Calculated properties

At the HSE06 level, ZnCr(BO3)2 [R-3] (temperature: 300) shows a Γ_4ph/Γ_total of heat-carrying modes (300 K, BTE, HSE06) of 8.7 %, a Λ at κ_cum/κL = 0.5 (HSE06 phonon BTE, 300 K) of 13.9 nm and an increase in lattice thermal conductivity on isotopic purification at room temperature (HSE06) of 2.0 %. According to HSE06, the zinc technetium oxide ZnTcO₃ [R3c] (temperature: 300) has a Γ_4ph/Γ_total of heat-carrying modes (300 K, BTE, HSE06) of 25.5 % and a Λ at κ_cum/κL = 0.5 (HSE06 phonon BTE, 300 K) of 19.9 nm. At the HSE06 level, ZnNi₂SeO₆ [R-3] (temperature: 300) shows a Γ_4ph/Γ_total of heat-carrying modes (300 K, BTE, HSE06) of 12.3 % and a Λ at κ_cum/κL = 0.5 (HSE06 phonon BTE, 300 K) of 11.1 nm. According to HSE06, Cs₄AgNi₂AuO₈ [Cm] (temperature: 300) has a Γ_4ph/Γ_total of heat-carrying modes (300 K, BTE, HSE06) of 19.1 % and a Λ at κ_cum/κL = 0.5 (HSE06 phonon BTE, 300 K) of 7.3 nm. At the HSE06 level, the zinc manganese tin nitride ZnMnSnN₃ [C222] (temperature: 300) shows a Γ_4ph/Γ_total of heat-carrying modes (300 K, BTE, HSE06) of 3.8 % and a Λ at κ_cum/κL = 0.5 (HSE06 phonon BTE, 300 K) of 170.2 nm. According to HSE06, spinel Cu₂GeO₄ (temperature: 300) has a Γ_4ph/Γ_total of heat-carrying modes (300 K, BTE, HSE06) of 10.0 %, a Λ at κ_cum/κL = 0.5 (HSE06 phonon BTE, 300 K) of 58.5 nm and an increase in lattice thermal conductivity on isotopic purification at room temperature (HSE06) of 2.3 %. At the HSE06 level, the radium strontium germanide RaSrGe [Pnma] (temperature: 300) shows a Γ_4ph/Γ_total of heat-carrying modes (300 K, BTE, HSE06) of 14.1 % and a Λ at κ_cum/κL = 0.5 (HSE06 phonon BTE, 300 K) of 13.4 nm. According to HSE06, KFeOS [Cmcm] (temperature: 300) has a Γ_4ph/Γ_total of heat-carrying modes (300 K, BTE, HSE06) of 28.0 % and a Λ at κ_cum/κL = 0.5 (HSE06 phonon BTE, 300 K) of 4.9 nm. According to HSE06, VSe [P63/mmc] (temperature: 300) has a Γ_4ph/Γ_total of heat-carrying modes (300 K, BTE, HSE06) of 10.0 % and a Λ at κ_cum/κL = 0.5 (HSE06 phonon BTE, 300 K) of 25.4 nm. According to HSE06, CuSi₂O₅ [Pnma] (temperature: 300) has a Γ_4ph/Γ_total of heat-carrying modes (300 K, BTE, HSE06) of 27.8 % and a Λ at κ_cum/κL = 0.5 (HSE06 phonon BTE, 300 K) of 5.3 nm. At the HSE06 level, the lead bismuth manganese oxide PbBiMnO₄ [P2₁/c] (temperature: 300) shows a Γ_4ph/Γ_total of heat-carrying modes (300 K, BTE, HSE06) of 21.6 % and a Λ at κ_cum/κL = 0.5 (HSE06 phonon BTE, 300 K) of 2.0 nm. At the HSE06 level, LiHf4TiCo5Sb4Te2 [P3m1] (temperature: 300) shows a Γ_4ph/Γ_total of heat-carrying modes (300 K, BTE, HSE06) of 5.7 % and a Λ at κ_cum/κL = 0.5 (HSE06 phonon BTE, 300 K) of 27.8 nm. At the HSE06 level, ThRu4As10P2 [C2/m] (temperature: 300) shows a Γ_4ph/Γ_total of heat-carrying modes (300 K, BTE, HSE06) of 9.1 % and a Λ at κ_cum/κL = 0.5 (HSE06 phonon BTE, 300 K) of 15.8 nm. According to HSE06, the nickel palladium oxide NiPd₄O₅ [P4₂/m] (temperature: 300) has a Γ_4ph/Γ_total of heat-carrying modes (300 K, BTE, HSE06) of 8.1 % and a Λ at κ_cum/κL = 0.5 (HSE06 phonon BTE, 300 K) of 235.8 nm. At the HSE06 level, ditellurium pentoxide [Pna2₁] (temperature: 300) shows a Γ_4ph/Γ_total of heat-carrying modes (300 K, BTE, HSE06) of 10.2 % and a Λ at κ_cum/κL = 0.5 (HSE06 phonon BTE, 300 K) of 28.5 nm. According to HSE06, CuMgVO₄(OH) [P2₁2₁2₁] (temperature: 300) has a Γ_4ph/Γ_total of heat-carrying modes (300 K, BTE, HSE06) of 11.4 % and a Λ at κ_cum/κL = 0.5 (HSE06 phonon BTE, 300 K) of 14.2 nm.